Computed values

Task: estimate the HSE06 on r²SCAN+rVV10 geometries result for vacancy-compensated Y-doped ZrO2 (monoclinic, P21/c) with 12.5% Y on cation sites and 3.12% vacancies on O sites (εxx = εyy = -2% referred to the polar phase's (001) plane, this phase's own lowest-energy orientation, one SQS realization, Zr28Y4O62) (remark: not checked against measurements; a more distorted form of the stress-free polar phase is lower).
Answer: energy difference from the polar Pca2_1 film, E − E_film(Pca2_1) -40.0 meV per formula unit

Task: estimate the DD-PBE0 result for self-trapped holes (a peroxide at charge +2) in amorphous InGaZnO4 (cooled at 3 K/ps) (on atoms within a few Å of an O site at the top of the valence band, originally bonded to Ga at 1.86 Å, Zn at 2.01 Å, Ga at 2.08 Å, Zn at 2.16 Å) (remark: a learned potential made the glass; not checked against measurements, and a related check on crystals missed; a single hole may be bound too weakly; one site in one model; includes a lasting rearrangement of the glass).
Answer: U_eff -0.72 eV

Task: estimate the r²SCAN+rVV10 result for an N atom (bonded to 3 H, and to Hf of the surface; donating an H bond to F) of intact adsorbed NH3 on a-HfO2 (6.7 F/nm²) (coverage 0.84 × 10¹⁴ cm⁻²) (remark: one small patch, and a learned potential made the glass; the surface is metastable, as it has a lower form; a bond of the surface opens).
Answer: minimum bond distance r_min(N–H) 1.01 angstrom, d_max(N–H) 1.02 angstrom, N(adsorbate)-Hf(surface) bond distance 2.33 angstrom, H···A contact length of the donated hydrogen bond (A = F) 2.03 angstrom and vertical distance above the highest heavy atom of the adsorbate-free surface -0.4 angstrom

Q: What does r2SCAN give for an O atom (bonded to 1 In, 1 Ga and 1 Zn; 3.70 Å from the defect) at an O vacancy with one H 2.9 Å away (charge -1; as H on metal; the missing O was bonded to 2 In, 1 Ga and 1 Zn; the metals nearest to the vacant site are Ga at 1.4 Å, In at 2.0 Å, In at 2.2 Å, Zn at 2.4 Å and Ga at 3.2 Å) in a-InGaZnO (In:Ga:Zn = 3:1:1) (remark: not checked against measurements; a learned potential made the glass; the structure isn't a minimum in HSE06; it may ionize in a larger cell; metals trap two of the electrons, and in HSE06 such forms are almost never as stable as charge +1; without the cell's charged background, about 0.2 eV higher per unit of positive charge; with the core hole its sign may differ)?
A: The initial-state O 1s core-level binding energy shift relative to the O average in the defect-free film is -0.20 eV and the initial-state O 1s core-level shift (CLS) from the same atom's binding energy in the pristine structure is -0.02 eV.

Q: What does HSE06 give for an O vacancy near the interface of amorphous La2O3 on amorphous SiO2 (0.8 Å into the amorphous La2O3 from interface 2, at a site bonded to 3 La + 1 Si) (remark: one site in one model; the defect moves or rebonds away from this site; not converged with the cell's size; this method missed its lab check)?
A: The +1/0 trap level above the valence band edge of amorphous La2O3 is 2.25 eV, the separation between the amorphous La2O3 conduction-band edge and the +1/0 trap level, EC − Et is 2.47 eV, the +1/0 trap level above the valence band edge of amorphous SiO2 is 4.41 eV and the separation between the amorphous SiO2 conduction-band edge and the +1/0 trap level, EC − Et is 3.07 eV.

Q: What does r2SCAN give for a complex of a Ga-for-Si substitution and a missing Si atom (Ga_Si–v_Si) in 4H-SiC (Si(h)–Si(h) pair, M = 2 μB (q = -1), M = 3 μB (q = -2)) (remark: the same atoms are lower as another defect; the spin is unsure; may be a broken-symmetry spin state; the pair isn't bound at some charges)?
A: The mass-weighted displacement ΔQ between charge states -1 and -2 is 0.59 amu^½ Å and the largest atom displacement on changing charge state, -1/-2 is 0.05 angstrom.

Q: What does LAK with a full core hole on r²SCAN geometries give for an O atom (neighbours Zn at 1.95 Å (which has 4 O), Zn at 2.04 Å (4 O), In at 2.13 Å (6 O), In at 2.32 Å (6 O)) in a-InGaZnO (In:Ga:Zn = 4:2:3) (quenched structure 5, no defects, broadening of 1 eV, energy axis shifted so the ZnO peak matches experiment) (remark: such values missed their lab check; a learned potential made the glass)?
A: The rising-edge energy at 0.25 Mb in the O K-edge absorption spectrum is 531.84 eV, the intensity-weighted mean energy of the O K-edge absorption (528–548 eV) is 538.32 eV, the position of the 1st of 2 absorption peaks at the O K edge is 533.4 eV and the O K-edge NEXAFS peak energy (2nd peak out of 2) is 539.0 eV.

Task: estimate the r2SCAN result for an oxygen divacancy (v_O–v_O) in ordered Hf0.5Zr0.5O2 (space group Pc) (Hf2Zr2-coordinated O site (⟨d⟩ 2.19 Å) and Hf2Zr2-coordinated O site (⟨d⟩ 2.19 Å), net magnetization 1 μB at charge +1, 0 μB at charge 0, charge +1 in a metastable form) (remark: such energies were too low in their lab check).
Answer: vertical emission energy for radiative capture of an electron by the defect in charge state +1 0.62 eV and vertical defect-to-conduction-band transition energy, initial charge 0 2.07 eV

Q: What does HSE06 give for a complex of a Cd-for-Ga substitution and a missing P atom (Cd_Ga–v_P) in zincblende GaP (energetically preferred configuration in each charge state) (remark: not checked against measurements)?
A: The lowest principal value of the force dipole tensor at defect charge q = 0 (positive when it dilates the crystal) is -8.9 eV, the median of the three elastic dipole tensor eigenvalues for the defect with charge 0 (positive when the crystal tends to expand) is -2.9 eV and the largest principal value of the elastic dipole tensor in charge state 0 (positive for lattice expansion) is -2.9 eV.

Q: What does HISS give for a La-for-Ca substitution (La_Ca) in cubic CaF2 (space group Fm-3m) (total spin moment of 1 μB in the 0 charge state and 0 μB in the -1 charge state, with a metastable structure in the 0 charge state) (remark: a lower electronic state was found; such values missed their lab check)?
A: The emission bandwidth at 0 K for hole capture by a center of charge -1 is 0.57 eV.

Task: estimate the r²SCAN+rVV10 result for the reaction Co* + 2 Cl* + 2 Hhfac(g) → Co(hfac)2(g) + 2 HCl(g) at the added Co atom (originally bonded to 4 Cl) on CoCl2(10-14) plus one CoCl2 unit (cell area 1.49 nm²) (remark: this method missed its lab check on which materials etch; another spin state is close in energy).
Answer: ΔE_overall per atom removed 0.56 eV

Task: estimate the r²SCAN ΔSCF on HSE06 geometries result for an added F atom (bonded to 1 Si at 1.60 Å; 0.7 Å into the amorphous SiO2 from the Si/SiO2 interface at the channel's upper face) at a Si dangling bond (backed by two Si and one O) with added F (charge 0; 0.1 Å into the amorphous SiO2 from the Si/SiO2 interface at the channel's upper face) in a stack of lanthanum-doped HfO2/SiO2 on (001) silicon (remark: atoms' shifts narrowly missed their lab check; one small model of the interface).
Answer: F 1s peak position in binding energy (zero at the Si VBM, one-point experimental calibration) 685.65 eV

Task: estimate the HSE06 ΔSCF on r²SCAN geometries result for a Ga atom (neighbours O at 1.82, 1.84 and 1.88 Å; H at 1.56 Å; nearest metal Ga at 2.98 Å; 1.56 Å from the defect) at an O vacancy holding one H (charge -1; as H on metal; the missing O was bonded to 2 In and 1 Ga; nearest metals Ga at 1.9 Å, In at 2.3 Å, In at 2.5 Å, In at 3.6 Å and Ga at 3.7 Å) in amorphous In-Ga mixed oxide with a molar In-to-Ga ratio of 1:1 (remark: not checked against measurements; a learned potential made the glass; it may ionize in a larger cell; metals trap two of the electrons, and in HSE06 such forms are almost never as stable as charge +1; without the cell's charged background, about 0.2 eV higher per unit of positive charge).
Answer: EB(Ga 2p) − ⟨EB(Ga 2p, defect-free film)⟩ -0.22 eV

Task: estimate the PBEsol + Kubo-Greenwood result for ruthenium atoms randomly occupying zirconium lattice sites in cubic ZrN (space group Fm-3m) (12.0 defects per 100 lattice sites, i.e. 24% of the Zr sublattice, static lattice, directionally averaged) (remark: the true value may be far higher, owing to localization).
Answer: electrical resistivity in the T → 0 limit 346 uOhm cm and ρ_res/c (c = defect concentration) 29 μΩ cm per % of sites

Task: estimate the r²SCAN with HSE06 band edges result for a Fe interstitial defect (Fe_i) in cubic ordered Ga0.875Al0.125As (space group F-43m) (alloy with ordered site occupancies, growth conditions best suited to forming the defect, μ_Fe − μ_Fe(elemental) = 0 eV) (remark: a lower state may be missing; not checked against measurements).
Answer: formation energy at the VBM for charge state +2 1.47 eV, formation energy at the VBM for charge state +1 1.59 eV, formation energy at the VBM for charge state 0 2.63 eV and formation energy with the Fermi level at midgap 2.33 eV

Task: estimate the DD-PBE0 on HSE06 geometries result for a complex of a Fe-for-Ga substitution and a Mg-for-Ga substitution (Fe_Ga–Mg_Ga) in monoclinic Ga2O3 (charge +1, spin 3/2, on the Ga site with 6 O at a mean 2.00 Å and the Ga site with 6 O at a mean 2.00 Å, about C1 symmetry, nucleus: Mg with 6 O at 1.97 to 2.20 Å, part of the defect, 3.08 Å from the atom with the most spin) (remark: the ground state is unsure).
Answer: Voronoi spin population of the atom 0.004 electrons

Q: What does PBEsol + non-self-consistent spin-orbit coupling on rescaled r²SCAN geometries give for an unsupported (10-10) film with a thickness of 1.17 nm, made of trigonal Pd2Al3 (space group P-3m1) (10 atomic layers, Al-terminated on both sides, T = 300 K, transport along [1-210]) (remark: not checked against measurements)?
A: The Sharvin conductance per width GSh/W at a Fermi-level offset of -0.2 eV is 7.04 G₀/nm, the Sharvin conductance per width GSh/W at a Fermi-level offset of -0.1 eV is 7.15 G₀/nm, the Sharvin conductance per width GSh/W at a Fermi-level offset of +0.1 eV is 6.90 G₀/nm and the Sharvin conductance per width GSh/W at a Fermi-level offset of +0.2 eV is 8.08 G₀/nm.

Task: estimate the r²SCAN ΔSCF result for an O atom (bonded to 2 Hf at 1.92 to 2.01 Å with an angle of 130°; 2.6 Å from the defect's centre; 4.2 Å into the amorphous HfO2 from the electrode's outer plane) at F on O's site (2.0 Å into the amorphous HfO2 from the electrode's outer plane) in a stack of TiN(001)/amorphous HfO2/TiN(001) (remark: atoms' shifts narrowly missed their lab check; one small model of the interface; the stack has a lower, rebuilt form; the shift's zero is unsure by a few tenths of an eV).
Answer: ΔEB(O 1s) relative to the mean EB 3 to 5.5 Å from the metal in amorphous HfO2 without the defect -0.45 eV

Task: estimate the ωB97M-V/C-PCM//B3LYP-D4 with no outer waters result for C2H4NO2⁻ binding to [Mn(C2H4NO2)(H2O)4]⁺ in water to give [Mn(C2H4NO2)2(H2O)2] with release of 2 H2O (ligand, in any protonation state: glycinate) (remark: the same calculation in ωB97M-V/SMD missed its lab check).
Answer: log₁₀ K_bind (25 °C) 11.8

Q: What does rev-vdW-DF2 give for diffusion of subsurface F toward the Si-terminated ZrSi2(021) surface (axes c < a < b, 1.6 F atoms/nm², from its most stable site 2.58 to 5.16 Å deep to that up to 2.58 Å deep) (remark: not checked against measurements; the saddle leads to a state with a displaced host atom)?
A: The effective barrier for the overall process, ZPE not included is 0.33 eV, the zero-point energy correction to the barrier is -0.02 eV and the frequency prefactor evaluated at 300 °C is 5.9e+12 s⁻¹.

Q: What does HSE06 give for a complex of a Ge-for-Y substitution and a Ge-for-Y substitution (Ge_Y–Ge_Y) in cubic Y2O3 (charge +1, spin 1/2, on the Y site with 6 O at a mean 2.28 Å and the Y site with 6 O at a mean 2.28 Å, about C1 symmetry, nucleus: Ge with 4 O at 1.77 to 1.81 Å, part of the defect, 3.89 Å from the atom with the most spin) (remark: this charge is never the stable one)?
A: The nuclear quadrupole coupling constant CQ of ⁷³Ge is 29.0 MHz, the EFG asymmetry parameter η is 0.09 and the Voronoi spin population of the atom is 0.001 electrons.

Q: What does ωB97M-V/SMD//B3LYP-D4 give for the first transition state in the aqueous cleavage of the In-N bond of In(NH2)2(NH3)-NHIn(NH2)2(NH3) (a cluster model of InN) by H2O2 (keeping its O-O bond) (3 further explicit waters, etchant at 1 mol/L, a path on which the metal first binds the new group; at this point: In-O forms)?
A: The Wiberg bond order between the central In and the leaving N is 0.48, the q_IAO(central In) is 1.46 e, the IAO charge on the leaving N is -1.00 e and the Wiberg bond order of the In–O bond being formed is 0.13.

Q: What does CCSD(T)//ωB97X-D3(BJ) give for the reaction SnF4(AsH3)(g) → SnF4(g) + AsH3(g) (remark: not checked against measurements)?
A: The BDE(0 K) is 0.38 eV.

Q: What does LAK ΔSCF on r²SCAN geometries give for a Ga atom (neighbours O at 1.81, 1.81, 1.91 and 2.00 Å; nearest metal In at 2.85 Å; 2.14 Å from the defect) at an O vacancy (charge +2; the missing O was bonded to 2 In and 1 Ga; nearest metals Ga at 2.1 Å, In at 2.4 Å, In at 2.4 Å, Zn at 2.9 Å and In at 3.5 Å) in a-InGaZnO (In:Ga:Zn = 10:1:1) (remark: not checked against measurements; a learned potential made the glass; without the cell's charged background, about 0.2 eV higher per unit of positive charge)?
A: The EB(Ga 2p) − ⟨EB(Ga 2p, defect-free film)⟩ is 0.38 eV.

Task: estimate the r2SCAN result for a missing O atom (v_O) in tetragonal ZrSiO4 (space group I41/amd) (overall spin moment 0 μB when the defect charge is 0, 1 μB when it is -1).
Answer: mass-weighted displacement ΔQ between charge states 0 and -1 1.60 amu^½ Å and largest atom displacement on changing charge state, 0/-1 0.13 angstrom

Task: estimate the r²SCAN+rVV10 result for ZrCp(NMe2)3 adsorbed on Si(100)-(2×1), with one F on each dimer atom (coverage 0.85 per nm², intact) (remark: at best metastable, as a reacted form is lower in r2SCAN+rVV10).
Answer: total Bader charge summed over the adsorbate atoms, net of nuclear charge 0.12 e and adsorption-induced vacuum level shift -1.61 eV

Q: What does B3LYP-D4/C-PCM give for the first transition state in the aqueous cleavage of the Si-C bond of Si(OH)3-CH2Si(OH)3 (a cluster model of SiC or SiCO) by HF2⁻ (3 further explicit waters, etchant at 1 mol/L, associative path; at this point: Si-F forms)?
A: The Si–C distance to the leaving group is 1.860 angstrom, the magnitude of the imaginary frequency ν‡ is 166 cm^-1, the length of the forming Si–F bond is 2.272 angstrom and the ∠(incoming group···central atom–leaving group) is 86 deg.

Q: What does LAK ΔSCF on r²SCAN geometries give for an In atom (neighbours O at 2.10, 2.12, 2.13, 2.15, 2.18 and 2.47 Å; nearest metal Ga at 3.04 Å) in a-InGaZnO (In:Ga:Zn = 1:4:1) (non-defective cell, melt-quench realization 8) (remark: not checked against measurements; a learned potential made the glass)?
A: The EB(In 3d) − ⟨EB(In 3d, defect-free film)⟩ is -0.23 eV.

Task: estimate the r2SCAN result for an O atom (bonded to 1 Ga and 3 Zn; 3.30 Å from the defect) at an O vacancy (charge +2; the missing O was bonded to 2 Ga and 1 Zn; nearest metals Ga at 1.9 Å, Zn at 2.0 Å, Ga at 2.7 Å, Ga at 3.3 Å and Zn at 3.4 Å) in amorphous Ga-Zn mixed oxide with a molar Ga-to-Zn ratio of 1:1 (remark: not checked against measurements; a learned potential made the glass; without the cell's charged background, about 0.2 eV higher per unit of positive charge; with the core hole its sign may differ).
Answer: initial-state O 1s core-level binding energy shift relative to the O average in the defect-free film 0.19 eV and initial-state O 1s core-level shift (CLS) from the same atom's binding energy in the pristine structure 0.08 eV

Task: estimate the r²SCAN+rVV10 result for one Nb atom on free-standing monolayer 1T-TiS2 with two S vacancies, one in each face and as close as they can be (remark: this method missed its lab check; includes a lasting relaxation of the sheet; the empty opening is metastable).
Answer: −ΔE_ads at the most stable site, relative to the free atom 5.85 eV, saddle-point energy for passing through, measured from the free-atom limit -4.72 eV, E_f at the lowest-energy site (μ_Nb = bulk Nb) 0.91 eV, E_f of the penetration transition state (μ_Nb = bulk Nb) 2.04 eV, energy relative to an adatom on the pristine sheet at its deepest site -0.25 eV and energy of the penetration transition state referenced to the adatom on the pristine sheet 0.88 eV

Task: estimate the PBEsol on r²SCAN geometries result for Au diffusion by exchange with a vacancy in hexagonal ZrB2 (space group P6/mmm) (occupying the Zr lattice site, associated with a missing Zr atom) (remark: the same calculation in r2SCAN missed its lab check; may not be converged with the cell's size).
Answer: activation energy of diffusion at a fixed vacancy concentration 4.33 eV

Task: estimate the r2SCAN result for an H interstitial defect near the HfO2–GaAs(110) interface (5.4 Å into the amorphous HfO2 from interface 1, the upper (110) face of GaAs against HfO2, bonded to 1 O at charge +1, bonded to 2 Hf at charge -1, Fermi level at the VBM of GaAs, against H2 molecules) (remark: one site in one model; the H stays a proton, with its electrons on the stack's own atoms; not checked against measurements).
Answer: E^f (q = 0) 2.07 eV